1. Pt6AgAu in P4/mmm, -3% biaxial strain in the (001) plane: r2SCAN-L (remark: doubtful) strain energy per atom 19.16 meV atom⁻¹
2. SrGe2I6 in C2/m, -2% biaxial strain in the (001) plane: rev-vdW-DF2 strain energy per atom 2.502 meV atom⁻¹, mean biaxial stress (tension positive) -0.493 GPa
3. Ti2Nb3Ru5 in P4/mmm, no. 123, under +4.5% shear between [001] and [110]: PET-MAD-S 1.6 (machine-learned potential) strain energy per atom 6.754 meV atom⁻¹, τ_shear 3.104 GPa
4. Ga2SeS in Cm, no. 8, -3% uniaxial deformation along [100]: r2SCAN+D3(BJ) strain energy per atom 4.019 meV atom⁻¹, longitudinal stress in uniaxial tension (+) or compression (−) -1.938 GPa
5. RhCo3 in P-6m2, no. 187, uniaxially strained by +1% along [0001], zero transverse strain: CHGNet 0.3.0 (machine-learned potential) strain energy per atom 1.066 meV atom⁻¹, longitudinal stress in uniaxial tension (+) or compression (−) 2.750 GPa
6. Cd2Zn5Te7 in R3m, no. 160, under biaxial strain of +1% in the (0001) plane, other dimensions fixed: DFT (PBEsol) strain energy per atom 1.692 meV atom⁻¹, mean biaxial stress (tension positive) 1.045 GPa
7. BaSrBi4O12 in C2/m, no. 12, -0.8% biaxial strain parallel to (001): DFT (PBEsol) strain energy per atom 0.782 meV atom⁻¹, mean biaxial stress (tension positive) -0.755 GPa
8. Heusler MnCo2Si in Fm-3m, no. 225, +2.4% biaxial strain parallel to (001): PET-OMat-S (machine-learned potential) strain energy per atom 9.819 meV atom⁻¹, mean biaxial stress (tension positive) 5.959 GPa
9. Cd2Hg4S3Se3 in P3m1, no. 156, +2.4% biaxial strain parallel to (0001): r2SCAN meta-GGA strain energy per atom 8.276 meV atom⁻¹, mean biaxial stress (tension positive) 2.027 GPa
10. FePdS2 in P-6m2, no. 187, uniaxially strained by -3% along [0001], zero transverse strain: MACE-MPA-0 (machine-learned potential) strain energy per atom 14.01 meV atom⁻¹, longitudinal stress in uniaxial tension (+) or compression (−) -10.07 GPa
11. TaPtSi in Pnma, no. 62, +0.75% biaxial strain parallel to (001): MACE-MPA-0 (machine-learned potential) strain energy per atom 2.015 meV atom⁻¹, mean biaxial stress (tension positive) 2.797 GPa
12. BaPdS2 in Cmcm, no. 63, under biaxial strain of -3% in the (001) plane, other dimensions fixed: DFT (PBEsol) strain energy per atom 19.26 meV atom⁻¹, mean biaxial stress (tension positive) -4.381 GPa